Calculated properties

formula  system  theory  remark  P.E. w.r.t. the resting slab and a non-interacting projectile [eV]
Cl-terminated Si(111) (one Cl per surface Si atom)  one impact of a neutral 50 eV Ar atom, polar angle 0°, aim 0.1 Å from highest Si, trajectory clearing Cl at 2.1 Å above the top by 0.10 Å and Si at the top by 0.10 Å, T_slab = 0 K, at F_max on the projectile  RPBE on r2SCAN geometries  not checked against measurements; one trajectory, not a mean  26.84
monolayer of MoS2  one impact of a neutral 25 eV Ne atom, incident along the normal, aimed at a point 0.1 Å from the highest Mo atom, on a line that passes 1.77 Å from S at the top and 1.80 Å from S at the top, slab at 0 K, at the moment of the greatest force on the projectile  r²SCAN  not checked against measurements; one trajectory, not a mean  18.93
hydroxylated monoclinic HfO2(-111), with 2.3 terminal OH and 2.3 bridging OH per nm², after adding 6.1 HF per nm²  one impact of a neutral 25 eV Ar atom, along the surface normal, aiming point 0.1 Å from the uppermost Hf atom, trajectory missing H 0.9 Å above the top by 1.56 Å and H 0.8 Å above the top by 1.62 Å, 0 K slab, at the instant of maximum force on the projectile  PBEsol on r2SCAN geometries  not checked against measurements; one trajectory, not a mean  8.77
p(2×2) buckled-dimer model of the bare Si0.5Ge0.5(100) surface  one impact of a neutral 50 eV Ar atom, incident at 55° from the normal, on a line that passes 1.65 Å from Ge at the top and 1.99 Å from Ge 1.5 Å below the top, slab at 0 K, at the moment of the greatest force on the projectile  r2SCAN+rVV10 on r2SCAN geometries  not checked against measurements; one trajectory, not a mean  10.57
β-Si3N4(0001) functionalized with 6.0 F/nm² and 6.0 NH/nm²  one impact of a neutral 50 eV Ar atom, impinging along the normal, aimed 0.1 Å from the highest Si, with the line 0.93 Å from an F atom 1.1 Å over the top and 0.10 Å from an Si atom 0.1 Å under the top, surface at 0 K, at maximum projectile force  r2SCAN+rVV10 on r2SCAN geometries  not checked against measurements; one trajectory, not a mean  18.77